- rhombohedral ThTi2H6 (space group R-3m, No. 166): r2SCAN meta-GGA energy of formation -0.6 eV per atom